Calculated properties

[HSE06] substitutional Si at the B site with an adjacent H adatom in a freestanding h-BN monolayer (remark: such sites, shapes and spins missed their lab check): Si–H bond length to the nearest neighbor (q = 0) = 1.48 Å, Bader charge on Si (q = 0) = 3.11 e, H–Si bond length to the nearest neighbor (q = 0) = 1.48 Å, Bader charge on H (q = 0) = -0.71 e